DFT results

## Ti6Ir7Al16 (111) [Fm-3m]
r²SCAN results
F adsorption energy (r2SCAN): -3.199 eV